Calculated properties

ordered Cd0.75Hg0.25S [Pmn21], (0 1 0) facet, 14.3 Å film / DFT-PBEsol / specific surface energy: 0.32 J m⁻²
HfPo [P63/mmc], (11-20) facet, 3.7 Å film / DFT-HSE06 (remark: doubtful: it includes the strain energy of another functional's geometry) / specific surface energy: 0.66 J m⁻²
Nb2Te3 [C2/m], (100) surface, 12.4 Å film / DFT-PBEsol / specific surface energy: 0.16 J m⁻²
RuPdSrGe2 [I-4m2], (1 0 0) facet, 6.3 Å film / LDA (VWN) (remark: doubtful: it includes the strain energy of another functional's geometry) / specific surface energy: 1.50 J m⁻²